Calculated properties

We ran PBEsol ΔSCF on HSE06 geometries on an O atom (bonded to 1 Si at 1.63 Å and 2 Al at 1.87 to 1.88 Å; 2.5 Å from the defect's centre; 1.1 Å into the amorphous Al2O3 from the interface) at an O vacancy with added F (charge +1; 0.3 Å into the amorphous Al2O3 from the interface) in a stack of amorphous Al2O3 on an amorphous SiO2 substrate (remark: atoms' shifts narrowly missed their lab check; one small model of the interface; includes a wider rearrangement of the stack) and found that its ΔEB(O 1s) referenced to the average line position inside the a-Al2O3 layer without the defect is 1.85 eV, its O 1s initial-state shift with respect to the average binding energy in the interior of the amorphous Al2O3 without the defect is 1.59 eV and its O 1s CLS, screening part (ref. mean line inside defect-free a-Al2O3) is 0.26 eV.
When the gas-phase dissociative ionization e⁻ + SMe → CH3 + S⁺ + 2 e⁻ (parent molecule: methanethiyl radical) is calculated with ωB97M-V//ωB97X-D3(BJ) (remark: not checked against measurements), the thermochemical threshold Eth(0 K) is 13.56 eV.
When the reaction Ru(tmm)(CO)3 → Ru(tmm)(CO)2* + CO (Ru(tmm)(CO)3 = tricarbonyl(trimethylenemethane)ruthenium) at a full inhibitor layer of butylphosphonic acid (bound by BuPO3H2 + OH* → PC4H10O3* + H2O; 3.3 per nm²) on amorphous HfO2 surface with an OH density of 6.7 nm⁻² (in-plane cell area 1.19 nm²) is calculated with optB88-vdW//r2SCAN+rVV10 (remark: not checked against measurements; one patch of a glass that a learned potential made), the reaction energy to the adsorbed products, relative to the separated reactants is 2.36 eV.
We ran ωB97M-V//ωB97X-D3(BJ) on CoCl2(NH3) → CoCl(NH3) + Cl (gas phase) (remark: not checked against measurements) and found that its BDE(0 K) is 3.61 eV.
When the gas-phase dissociative ionization e⁻ + SnMeCl2 → SnCl2 + CH3⁺ + 2 e⁻ is calculated with PBE0-D3(BJ)//ωB97X-D3(BJ) (remark: not checked against measurements), the thermochemical threshold Eth(0 K) is 10.98 eV.
When the reaction AlHI* → AlH* + I* on Al/Ni-terminated NiAl(110) is calculated with harmonic transition-state theory on rev-vdW-DF2 (remark: this method missed its lab check on barriers), the log10 k_fwd (s⁻¹) at 200 °C is 10.4, the log10 k_fwd (s⁻¹) at 300 °C is 10.7, the log10 k_fwd (s⁻¹) at 400 °C is 11.0 and the log10 of the reverse reaction rate per site in s⁻¹ at unit coverages and 300 °C is 10.6.
When (In, Ta) co-doped anatase TiO2 (2 In_Ti + 2 Ta_Ti in 8 f.u.) (stress-free P-1 cell, most stable atomic arrangement found) is calculated with r2SCAN+rVV10 (remark: not checked against measurements), the largest deviation of O from its ideal lattice site is 0.26 Å.
We ran transition-state theory on RPBE with PBEsol's prefactor on a single Rh adatom at an A step (with a square microfacet), with Zn in every second site of its edge, of Rh(111) (remark: the same calculation in r2SCAN+rVV10 missed its lab check on barriers; the added element's arrangement is assumed; the prefactor is assumed, and may be tenfold off) and found that its push-out rate per path for descending the step at 25 °C is 3.8e+08 s⁻¹, its push-out rate per path for descending the step at 100 °C is 2.1e+09 s⁻¹, its push-out rate per path for descending the step at 250 °C is 1.5e+10 s⁻¹ and its push-out rate per path for descending the step at 400 °C is 4.5e+10 s⁻¹.
When the reaction cyclo[CH(SiH3)CHCHCHCH]* → (Cp)* + SiH3* on Si-terminated tetragonal MoSi2(112) is calculated with harmonic transition-state theory on rev-vdW-DF2 (remark: this method missed its lab check on barriers; a much lower path may exist), the log10 k_fwd (s⁻¹) at 200 °C is -1.9, the log10 k_fwd (s⁻¹) at 300 °C is 0.8, the log10 k_fwd (s⁻¹) at 400 °C is 2.7 and the log10 of the probability of reaction per surface impingement from the gas at 300 °C is -3.1.
We ran PBEsol + a Boltzmann size-effect model on L10 TiGa in No. 123 (monocrystalline, zero surface specularity, mean over crystallographic orientations) (remark: not checked against measurements; its bulk resistivity comes from a calculation that missed its lab check) and found that its electrical resistivity at T = 295 K for a square cross-section interconnect line with 5 nm width is 37.6 μΩ·cm, its electrical resistivity at T = 295 K for a square cross-section interconnect line with 10 nm width is 27.0 μΩ·cm, its electrical resistivity at T = 295 K for a square cross-section interconnect line with 20 nm width is 21.7 μΩ·cm and its electrical resistivity at T = 295 K for a square cross-section interconnect line with 50 nm width is 18.7 μΩ·cm.
When a Ga atom (bonded to 5 O at 1.90 to 2.03 Å) in non-crystalline InGaZnO4 formed by cooling at 270 kelvin per picosecond (undefected host, quenched structure no. 1) is calculated with r²SCAN (remark: such values missed their lab check; a learned potential made the glass), the ⁷¹Ga C_Q is 8.1 MHz and the quadrupolar asymmetry is 0.89.
When a Ca-on-C substitution in 4H-SiC in No. 186 (Wyckoff 2b site with 4 Si neighbours, mean distance 1.88 Å, under the most favourable growth conditions, Δμ_Ca = -0.63 eV and Δμ_C = -0.03 eV relative to the elemental phases) is calculated with r2SCAN with HSE06 band edges (remark: not converged with the cell's size; an unsure finite-size correction; not checked against measurements), the ΔEf(q = +4) with the Fermi energy at the VBM is 6.06 eV and the ΔEf(q = +3) with the Fermi energy at the VBM is 6.47 eV.